crystal & space group & theory & bulk modulus B0 [GPa] \\
\hline
LiMgAlS3 & Cc & r²SCAN & 50 \\
TiVO4 & I41md & r2SCAN+U & 256 \\
PbZn16Hf15O48 & R3 & r²SCAN & 181 \\
MgSc7In8Te16 & C2/m & r²SCAN & 36 \\
RbZr2S3 & P-3m1 & r²SCAN & 74 \\
NaSrPd4Si4 & P4/mmm & r²SCAN & 100 \\
Hf2Bi & P6_3/mmc & PBEsol & 106 \\
La11AgAl6B60 & P4/mmm & r²SCAN & 151 \\
Li2CaRh2Ga2 & R-3m & r2SCAN+rVV10 & 59 \\
CaMg(AsO4)(OH) & P2_12_12_1 & r²SCAN & 94 \\
Cu3Ge2Nb2O12 & P1 & r2SCAN+U & 112 \\
UO3 (uranium trioxide) & Pm-3m & r²SCAN & 162 \\
Mo6Ni3GaN2 & R32 & r²SCAN & 282 \\
Pd2PtB & C2/c & r²SCAN & 204 \\
GdHf16V(CN2)9N18 & Cm & r²SCAN & 172 \\
Pd33Se4 & P4/mmm & r2SCAN+rVV10 & 174 \\